r²SCAN run on TiSi2O6 (No. 5), He at an interstitial site (He_i) finished: binding energy of a single interstitial He atom = -0.33 eV, relaxation volume Ω_rel of an interstitial helium atom = 9.1 Å^3, Δμ_tot of the cell upon incorporation of a single He atom = 0.00 μ_B
r²SCAN run on tantalum molybdenum carbide TaMoC (No. 164) finished: atomic volume = 13 Å^3/atom
r2SCAN+U run on silver tantalate (No. 167) finished: crystallographic density D_x = 9.23 g/cm3, energy relative to competing phases = -1 meV atom⁻¹ [measured: AgTaO3 (perovskite type): density = 9.244 g/cm³ (X-ray cell volume)]
HSE06 run on potassium aluminum phosphide KAlP2 (No. 19) finished: E_form = -0.6 eV/atom
HSE06 run on bismuth magnesium gallium oxide BiMg2GaO6 (No. 146) finished: magnetization M = 0.0 μB per atom
r²SCAN run on TlPb3HfNb3O13 (No. 146) finished: shear modulus = 53 GPa, E = 136 GPa
r²SCAN run on barium platinum scandium oxide Ba2PtScO3 (No. 129), (100) surface plane finished: surface energy γ = 0.6 J m-2
r²SCAN run on strontium calcium titanium oxide SrCa2Ti2O7 (No. 36) finished: crystallographic density D_x = 4.26 g/cm3, energy relative to competing phases = 13 meV atom⁻¹, cohesive energy = 6.33 eV/atom